Simulation summary

formula & space group & theory & remark & top zone-centre optical mode [cm⁻¹] \\
\hline
In3AlP3As & Amm2 & PBEsol & without LO-TO splitting & 397 \\
3C-BaCrO3 & - & MACE-MPA-0 (machine-learned potential) & not the ground state; without LO-TO splitting & 361 \\